At the r2SCAN meta-GGA level, FeGaRuTa in F4̄3m shows a rms displacement along one axis at 298 K (Ta) of 0.050 Å, a rms displacement along one axis at 298 K (Fe) of 0.057 Å, a rms displacement along one axis at 298 K (Ru) of 0.050 Å and a rms displacement along one axis at 298 K (Ga) of 0.061 Å. According to r2SCAN meta-GGA, CuOSY in P4/nmm has an electron Frohlich coupling of 1.24, an electron polaron binding of 51 meV, an electron polaron mass of 0.47 m_e, a hole Frohlich coupling of 2.31, a hole polaron binding of 97 meV and a hole polaron mass of 1.9 m_e. According to r2SCAN+rVV10 and r2SCAN, MgHg2Te3 in Cc has an elastic constant (C46) of -5.4 GPa. According to r2SCAN meta-GGA, CuGa₃La in I4mm has a resistivity at 300 K (a) of 17 μΩ cm and a resistivity at 300 K (c) of 29 μΩ cm.